Simulation summary

At the r²SCAN with a full core hole level, an O atom (neighbours In at 2.05 Å (which has 6 O), In at 2.10 Å (5 O), In at 2.19 Å (6 O), In at 2.28 Å (5 O)) in a-InGaZnO (In:Ga:Zn = 1:2:1) (quenched structure 3, no defects, broadening of 1 eV, energy axis shifted so the ZnO peak matches experiment) (remark: not checked against measurements; a learned potential made the glass) shows an O K-edge σ_abs at peak 1 of 3 of 1.23 Mb, an O K-edge XANES peak height (absolute cross section, 2nd of 3 peaks) of 0.68 Mb and a photoabsorption cross-section σ at the 3rd of 3 O K-edge peaks of 0.72 Mb. According to ωB97M-V//ωB97X-D3(BJ), gaseous HfMe2 (name: dimethylhafnium) (remark: the spin-orbit correction may lower a closed shell slightly too much) has a weight of Hf-centered 6s orbitals in the vertical-ionization hole orbital of 50 %, a weight of Hf-centered 5d orbitals in the vertical-ionization hole orbital of 40 %, a proportion of the orbital losing an electron on vertical ionization that is not described by the free atoms' occupied shells of 5 % and a r.m.s. radius of the orbital that loses an electron on vertical ionisation of 1.8 Å. According to r²SCAN with an RPA correction, the triple Shockley stacking fault (5,3) on (0001) in SiC (P63mc) (4H polytype, Zhdanov numbers counted towards the Si face) (remark: not checked against measurements) has a fault energy per unit area of -12.2 mJ/m². According to r²SCAN+rVV10//rev-vdW-DF2, solid Zn(C19H27N2)(Me) (C19H27N2 has SMILES c1ccc([N-]C2CCCCC2)c(=NC2CCCCC2)cc1) (crystalline molecular solid, P-1 symmetry, primitive-cell Z = 4) (remark: the same calculation in rev-vdW-DF2 missed its lab check on differences between like compounds) has a static energy of sublimation ΔE_sub, phonons and molecular vibrations excluded of 148.4 kJ/mol and a sublimation enthalpy at 298 K from the static energy with a −2RT correction of 143.5 kJ/mol. According to rev-vdW-DF2 on r²SCAN+rVV10 geometries, the reaction Si-N + H2O → Si-OH + H-N of one molecule with one Si-N bond in amorphous Si2N2O (at one 1.75 Å bond picked as typical, with the attacked Si bonded to 1 O and 3 N, and the leaving N to 3 Si at angles of 87° and 134° to the bond) (remark: barely checked against measurements; a learned potential made the glass; other bonds change too; probably about 0.2 eV too low, to judge by coupled cluster on molecules; includes the molecule's move from another atom, where it may react more easily; the attacked bond doesn't fully break) has a transition-state energy above the molecule's lowest state beside the bond of 2.18 eV. At the HSE06 ΔSCF on r²SCAN+rVV10 geometries level, a Hf atom (in C9H24HfN3; bonded to 3 N, and to 2 O of the surface) of the adsorbed product of the step Hf(NEtMe)4 → Hf(NEtMe)3* + NEtMe* on bare wurtzite ZnO(10-10) (coverage 0.75 per nm²) (remark: its lab check passed, but had no case like this; its calibration, in a metal, may not carry over; the product may have lower forms; less sure for a transition metal in a compound) shows an E_B(Hf 4f7/2) (adsorbate-free surface E_vac = 0, calibrated to one experimental line) of 21.20 eV. At the rev-vdW-DF2 level, As substituting for one Co atom at a depth of 4.1 Å in Al/Co-terminated CoAl(110) shows a h_As above the clean-surface top atomic plane of -3.93 Å, an As displacement from the ideal lattice site of 0.21 Å, an As–Al nearest-neighbour distance of 2.55 Å, an As–Co nearest-neighbour distance of 2.68 Å, a net charge on arsenic (Bader partitioning) of -1.41 e and a largest host-lattice atomic displacement u_max of 0.26 Å. According to LAK on r²SCAN geometries, an O atom (bonded to 4 Zn at 1.93 to 2.03 Å) in amorphous In-Zn-O with In:Zn = 1:3 (defect-free, melt-quenched sample 3) (remark: such values missed their lab check; a learned potential made the glass) has a C_Q(¹⁷O) of 2.66 MHz. According to transition-state theory on rev-vdW-DF2//r²SCAN+rVV10, MoCl5 adsorbed on a full inhibitor layer of aniline (bound by aniline + OH* → C6H6N* + H2O; 4.2 per nm²), less one molecule per cell, on amorphous HfO₂ with 6.7×10¹⁴ OH/cm² (1.19 nm² periodic slab, gas held at 10 Pa) (remark: not checked against measurements; one patch of a glass that a learned potential made; with estimated vibrations) has a log₁₀ of the equilibrium fractional surface coverage of the undissociated molecule at 400 °C, reactions excluded of -6.8. At the r²SCAN on HSE06 geometries level, the point defect V(Si) in β-Si₃N₄ (charge -3, spin 1/2, about Cs symmetry, nucleus: Si with 4 N at 1.66 to 1.76 Å, 3.7 Å from the atom with the most spin, mean of 2 alike) shows a Voronoi spin population of the atom of 0.009 electrons. According to a mean-field microkinetic model on r²SCAN+rVV10//rev-vdW-DF2 (worse than guessing on published processes), rhodium thermal ALD on Rh(111), metal precursor [RhCl(CO)₂]2, second reactant CH₃CH₂I, third reactant H₂ (doses: 10 Pa for 2 s then 100 Pa for 10 s then 100 Pa for 10 s, with 5 s purges) (remark: this model missed its lab check; the model has no sink for the precursor's carbon, so any that stays limits growth; no sign that the precursor is stable; the slab's lower magnetic state isn't used) has an atomic layer deposition window, upper temperature (scanned 50–400 °C) of 325 °C. According to HISS, the point defect Rh(Zr) in m-ZrO₂ (spin magnetic moments of 1 and 0 μB in charge states -4 and -5, respectively, metastable in charge state -4) (remark: one charge is never the lowest (negative U); it has rearranged away from the named sites; a lower electronic state was found; one vibration describes it poorly; the host also self-traps holes; such barriers missed their lab check, and real ones can be far lower) has a hole capture barrier from Marcus theory (initial charge state -5) of 2.38 eV. According to ωB97M-V//PBE0-D3(BJ), the gas-phase reaction Se(nPr)2 → SeH(nPr) + propene (remark: not checked against measurements) has a reaction enthalpy at 298 K of 81.7 kJ/mol, a Gibbs free energy change of the reaction at 298 K and 1 bar of 27 kJ/mol, a Gibbs free energy change of the reaction at 500 K and 1 bar of -13 kJ/mol and a Gibbs free energy change of the reaction at 700 K and 1 bar of -52 kJ/mol. At the ωB97M-V//ωB97X-D3(BJ) level, the gas-phase dissociative electron attachment e⁻ + AsHMe → AsH⁻ + CH3 (remark: not checked against measurements) shows a 0 K thermochemical limit for the reaction of 1.47 eV. At the ωB97M-V with measured sublimation enthalpies and rev-vdW-DF2's formation energy of the solid level, the reaction WOF4(g) + 5 SiH3Cl(g) → WSi2(s) + 2 SiF2(g) + SiO(g) + 5 H2(g) + 5 HCl(g) (remark: this method missed its lab check) shows a change in enthalpy on reaction, ΔH, at 298 K of 2.64 eV. According to RPBE//rev-vdW-DF2, the surface reaction TiBr₄* + AlI₂* ⟶ AlBrI₂* + TiBr₃* on the Al-terminated Al₃Ti(110) slab (remark: the program warned about an electronic state; further bonds break past the saddle) has an E_TS − E_IS, with the reactants adsorbed separately as the initial state of 0.42 eV. At the PBEsol level, polar Pca2₁ Hf₀.₅Zr₀.₅O₂ containing Mg on 3.12% of cation sites together with compensating O-site vacancies on 1.56% of O sites ((001) growth plane, +3% biaxial strain, disorder represented by a single quasi-random Zr₁₆Hf₁₅MgO₆₃ supercell) (remark: not checked against measurements) shows an a lattice parameter of 5.391 Å, a b-axis length of 5.184 Å and a cell length c of 4.986 Å. According to PBEsol ΔSCF on r²SCAN+rVV10 geometries, a surface O atom (bonded to 3 Al, and to In of the adsorbate; 1.7 Å below the adsorbate-free surface's top heavy atom) beside reacted InMe3 (split into C2H6In (on O) and CH3 (on Al)) on a-Al₂O₃ with OH coverage of 7.2 nm⁻² (adsorbate coverage of 0.90 per nm²) (remark: its lab check passed, but had no case like this; one small patch, and a learned potential made the glass; the surface is metastable, as it has a lower form; other products may be lower) has an E_B(O 1s) (adsorbate-free surface E_vac = 0, calibrated to one experimental line) of 536.08 eV and an O 1s relative binding energy (substrate line set to zero) of 0.03 eV. At the r²SCAN+rVV10//rev-vdW-DF2 level, the (112) surface of tetragonal ZrAl₃ (No. 139) (outer planes as cut: AlZr/Al2/AlZr/Al2 at depths of 0.0/0.7/1.4/2.1 Å, axes: 4.0 × 4.0 × 17.3 Å) (remark: not checked against measurements) shows a surface energy σ (at mid-range chemical potentials) of 2.1 J/m^2. At the rev-vdW-DF2 on r²SCAN+rVV10 geometries level, one titanium atom on an unsupported, defect-free monolayer of 1H-MoSe₂ (remark: not checked against measurements; a trap on the path costs more to leave; assumes that the spin changes freely) shows a penetration barrier through the sheet from the landing site of 0.50 eV. At the PBEsol + Landauer transport level, C at the asymmetric 33.6° grain boundary (-2 -13 5)/(-3 -3 2) (Σ33) in bcc Mo (lowest arrangement found, 1.43 solute atoms per nm²) (remark: the same calculation in r2SCAN missed its lab check on pure metals' clean boundaries) shows a solute-induced increase in specific grain boundary resistance of 0.041 fΩ m², a specific resistance of 0.854 fΩ m², a mean probability of electron backscattering into the (-2 -13 5) grain for incidence from that grain of 52.1 %, a mean probability of electron backscattering into the (-3 -3 2) grain for incidence from that grain of 51.3 % and an areal Landauer conductance of 0.6058 ×10¹⁵ S/m². At the HSE06 ΔSCF on r²SCAN geometries level, the point defect Sn(Al) in rhombohedral LaAlO₃ (charge +1, atom: Al with 6 O at 1.90 to 1.91 Å, 5.4 Å from the defect) (remark: such values missed their lab check, which had only other elements) shows an Al 2p core-level binding energy shift from the defect-free crystal of 0.10 eV. At the B2GP-PLYP-D3(BJ)//ωB97X-D3(BJ) level, the gas-phase dissociative electron attachment e⁻ + Ru(CNMe) → Ru + CNMe⁻ (as loosely held pieces) (CNMe: methyl isocyanide) (remark: not checked against measurements; an atom's spin-orbit lowering may be too small) shows a 0 K thermochemical limit for the reaction of 2.17 eV. According to RPBE//rev-vdW-DF2, the reaction Ta(C2H4)F4* → TaF4* + C2H4* on Al-terminated Al3Ta(110) (remark: this method puts whole depositions too far uphill) has a ΔE_rxn (species adsorbed separately) of 0.33 eV. According to r²SCAN-D4//ωB97X-D3(BJ), gaseous RuF3(OH) (name: trifluoro(hydroxo)ruthenium) (remark: a ground state's spin is unsure) has a ΔE(quintet → singlet) excluding zero-point energy of 0.62 eV and an electronic energy difference (triplet minus quintet) of 0.49 eV. According to DD-r²SCAN, the point defect As(O) in α-quartz SiO₂ (spin state with total moment 1 μB for defect charge 0 and 0 μB for defect charge -1) (remark: a lower state was found) has a ΔQ (0/-1) of 1.74 amu^½ Å and a largest single-atom relaxation between charge states 0 and -1 of 0.11 Å. According to ωB97X-D3(BJ), gaseous IrClBr (name: bromochloroiridium) has a ZPVE of 0.051 eV. At the r²SCAN+rVV10//rev-vdW-DF2 level, H₂O adsorbed on the Si-terminated NbSi₂(10-12) surface (remark: the same calculation in rev-vdW-DF2 missed its lab check) shows a chemisorption or physisorption energy (negative if bound) of -0.55 eV. At the PBE0-D3(BJ)//ωB97X-D3(BJ) level, gaseous In(acac) (name: (acetylacetonato)indium) (remark: not checked against measurements) shows an IP_vert of 8.30 eV and an IE_ad of 7.78 eV. At the r2SCAN level, w-Al₀.₈₃Sc₀.₁₇N:In with In at 4.17% of cation sites (zero stress, single Al₃₈Sc₈In₂N₄₈ SQS, homogeneous polarization switching via the nonpolar h-BN-like phase) (remark: not checked against measurements) shows a switching barrier E_b of 187.3 meV per formula unit, an energy difference between the reversed and initial states at fixed dopant positions of 0.8 meV per formula unit and a c-axis spontaneous polarization, half the polarization change on switching of 123.6 μC cm⁻². According to HSE06, Mg on Mo's site in 3R-MoS2 (R3m) has a Mg–S nearest-neighbour bond length for charge 0 of 2.50 Å, a Δr(Mg) from the lattice site, q = 0 of 0.01 Å, a Mg–S nearest-neighbour bond length for charge -1 of 2.49 Å, a Δr(Mg) from the lattice site, q = -1 of 0.02 Å, a Mg–S nearest-neighbour bond length for charge -2 of 2.48 Å and a Δr(Mg) from the lattice site, q = -2 of 0.01 Å. According to scalar-relativistic Hartree-Fock, a pair of neutral He and S atoms in vacuum (most stable electronic state found within the spin-unrestricted approach) (remark: unlike r2SCAN's) has a net number of unpaired electrons at 1.6 Å of 2.